DFT results

At the HSE06+D3(BJ) level, C10H8N3O6V (C2) (remark: doubtful: it includes the strain energy of another functional's geometry) shows a formation energy of -0.57 eV per atom.

At the DFT-PBEsol level, Pb₃CdSe₂Te₂ (R3̄m) shows a formation energy of -0.41 eV per atom.